DFT results

When a Ga atom (with a share of the trapped electrons; neighbours O at 1.91 and 1.98 Å; nearest metal Zn at 2.57 Å; 2.39 Å from the defect) at an O vacancy holding one H (charge -1; as H on metal; the missing O was bonded to 3 In and 1 Ga; nearest metals In at 2.1 Å, In at 2.3 Å, Ga at 2.4 Å, In at 2.6 Å and Ga at 3.7 Å) in amorphous InGaZnO4 is calculated with LAK ΔSCF on r2SCAN geometries (remark: not checked against measurements; a learned potential made the glass; metals trap two of the electrons, and in HSE06 such forms are almost never as stable as charge +1; without the cell's charged background, about 0.2 eV higher per unit of positive charge), the Ga 2p core-level shift (CLS) from the mean Ga binding energy in the pristine film is -0.04 eV.